| Compound | Space group | Functional | Result |
|---|---|---|---|
| Ni2ZnK3F9 | P-3m1, #164 | r²SCAN+U | calculated lowest direct bandgap 5.17 eV |
| Ba2CmTaO6 | R-3, #148 | HSE | calculated lowest direct bandgap 4.47 eV; bandgap calculated with spin–orbit coupling (SOC) 3.90 eV |